Calculated properties

ordered Sn0.5Ge0.5O [P4mm], -1.5% equibiaxial strain in (001); HSE06; calculated electronic band gap 1.25 eV